Crystal & Symmetry & Case & Method & Remark & Result \\
\hline
amorphous indium gallium zinc oxide with an atomic ratio of In:Ga:Zn = 10:1:1 & - & H atom (neighbours In at 1.89 Å (which has 4 O), In at 2.13 Å (5 O); nearest O at 2.48 and 2.48 Å) at an O vacancy holding one H (charge -1; as H on metal; the missing O was bonded to 3 In and 1 Ga; nearest metals In at 1.8 Å, Ga at 1.9 Å, In at 2.4 Å, In at 2.8 Å and In at 3.4 Å) & LAK on r2SCAN geometries & such values missed their lab check, which had only other elements; a learned potential made the glass; it may ionize in a larger cell; metals trap two of the electrons, and in HSE06 such forms are almost never as stable as charge +1 & quadrupole coupling C_Q of ²H 0.035 MHz; field-gradient asymmetry η 0.57 \\
C on Si's site near the interface of nitrided SiO2 on 4H-SiC(11-20) & - & 3.7 Å into the 4H-SiC from interface 1, at a site bonded to 4 C & hybrid DFT (HSE06) & one site in one model & net spin moment (charge state -1) 1 μB; length of the C atom's shortest bond, to C (charge state -1) 1.559 Å; intrinsic atomic orbital (IAO) charge of the C atom (charge state -1) -0.02 e; largest Hirshfeld spin of one atom, on C (charge state -1) 0.45 μB \\
non-crystalline Ga2O3 & - & O atom (neighbours Ga at 1.84 Å (which has 4 O), Ga at 1.87 Å (5 O), Ga at 2.06 Å (5 O)), defect-free, quenched sample 7, 1 eV broadening, energy scale calibrated to ZnO's measured peak & r2SCAN with a full core hole & such values missed their lab check; a learned potential made the glass & onset of the O K-edge absorption (where the cross-section reaches 0.25 Mb) 532.57 eV; centroid of the O K-edge absorption (over 528 to 548 eV) 538.82 eV; peak energy of the O K-edge absorption (1st of 3 peaks) 534.2 eV; peak energy of the O K-edge absorption (2nd of 3 peaks) 537.8 eV; peak energy of the O K-edge absorption (3rd of 3 peaks) 539.1 eV \\
uncoated wurtzite-phase ZnO (10-10) & - & ordered monolayer of the thiol C11H24S (R-SH → RS* + H*, R = undecyl, H* on a surface anion), 2.98 molecules per nm², 1 per cell & BEEF-vdW on rev-vdW-DF2 geometries & not checked against measurements & reaction energy per molecule (from the uncoated surface and the gas, negative if favourable) -2.37 eV \\
isolated Y adatom on Rh(110) & - & - & transition-state theory on PBEsol & the same calculation in r2SCAN+rVV10 missed its lab check on barriers & rate per path of hopping in the easiest direction (25 °C) 2.4e+10 s⁻¹; rate per path of hopping in the easiest direction (100 °C) 5.3e+10 s⁻¹ \\
O vacancy with added H near the HfO2/Si(001) interface & - & 6.5 Å into the amorphous HfO2 from interface 1, the upper (001) face of Si against HfO2 & hybrid DFT (HSE06) & one site in one model; a metastable level; the passivant doesn't stay bonded at the defect; an unsure charge correction; its depth differs with its charge; this method missed its lab check & transition level above valence band of Si (+3/+2) 0.78 eV \\
platinum & Fm-3m & substitutional Si solute on the Pt site at a coherent (111) twin boundary & RPBE on r2SCAN geometries & not checked against measurements; a lower structure may be missing & segregation energy (on the site nearest the fault plane, negative if bound) -0.034 eV \\
zinc-blende aluminium arsenide & F-43m & tantalum on the aluminum site, charge +2, no free-carrier scattering, 1e20 defects/cm³ & r2SCAN + T-matrix and Boltzmann transport & this method missed its lab check on dopants that give free carriers; the defect's scattering is probably a little low & lattice thermal conductivity at 300 K (with only the defect's force-constant change) 44.2 W/(m K) \\
the aqueous oxidation of the Si-Ge bond of SiH2(OH)-GeH3 (a cluster model of SiGe) by H2O2 with HF & - & 3 further explicit waters, etchant at 1 mol/L, its parts already together, multistep oxidation & LC-ωPBE-D3(BJ)/SMD//B3LYP-D4 & this method missed its lab check; the change with temperature is unreliable; ωB97M-V's barriers for Ge and SiGe are far above those from measured etch rates & log10 of the Eyring rate per bond in s⁻¹ (80 °C, 1 mol/L of preassociated etchant) -3.8 \\
Si(111):H (one H per top Si atom) plus 10.4 nm⁻² of extra H & - & recoil ejection of H from the surface, kick along the outward normal to the H atom, which has 1 H-Si bond to the surface and is outermost, 1.15 nm² cell at 0 K & DFT (r2SCAN) & - & length of its H-Si bond to the surface (before the kick) 1.49 Å; Bader charge of the kicked H (before the kick) -0.62 e \\
SiFI3(ads) on the mixed Si–Ti termination of C54-TiSi2(131) (unit cell edges a < b < c) & - & - & optB88-vdW//rev-vdW-DF2 & the same calculation in rev-vdW-DF2 missed its lab check; an adsorbate has partly split; close to its periodic image, so may depend on the cell's size; some starts fell apart, so it may be short-lived & adsorption energy (negative if bound) -2.71 eV; formation energy (against HF(g), SiH4(g), HI(g) and H2(g)) -5.98 eV \\
ZnBr2 (CdI2 type) on SnSe2 as a parallel bilayer in the eclipsed AbC AbC stacking & - & sites lettered from the bottom, anions in capitals, strained to a common lattice & optB86b-vdW & not checked against measurements; sensitive to the choice of valence shells & interlayer spacing between the facing atomic planes 3.175 Å \\
AlF3 in the amorphous phase & - & reaction Al(NH3)2* + 3 F* → Al vacancy + AlF3(NH3)2(g) at a top Al atom (originally bonded to 5 F), 1.39 nm² cell & ωB97M-V//r2SCAN+rVV10 & not checked against measurements; one site of one small amorphous model & desorption energy of the etch product 3.84 eV \\
corundum (aluminium oxide) & - & carbon–carbon complex (C_Al–C_O), in its lowest form at each charge & DFT (r2SCAN) & not checked against measurements & transition level above valence band (0/-1) 2.80 eV; pressure coefficient of the transition level's height above the valence band (0/-1) 2 meV/GPa; pressure coefficient of the transition level's depth below the conduction band (0/-1) 48 meV/GPa \\
P-4m2 GaAlAs2 with 6.8×10²⁰ S atoms/cm³ occupying 3.12% of the As positions & - & ordered alloy, periodic array of neutral dopants, at the undoped r2SCAN lattice, no spin-orbit coupling & TASK on r2SCAN geometries & not checked against measurements & number of free electrons per dopant 1 \\
diamond-cubic germanium & - & vanadium interstitial, at the measured lattice, charge +2, spin 3/2, about Td symmetry, nucleus: V with 10 Ge at 2.58 to 2.86 Å, part of the defect and with the most spin & r2SCAN on HSE06 geometries & - & net spin on the atom (in its Voronoi cell) 2.535 electrons \\